Mn(OH)₄ (space group Pc, monoclinic); r²SCAN+rVV10; volume: 7.0 Å³ per atom
PdSe₂Br₆ (space group P1̄, triclinic); r²SCAN+rVV10; net moment: 0.00 μB per atom